First-principles data

At the r2SCAN+D3(BJ) level, Al4TeSe2S (P3m1) shows an average electron effective mass of 0.47 m₀.